r2SCAN meta-GGA run on Pd6ZrMg5 (Immm) finished: bulk modulus = 108 GPa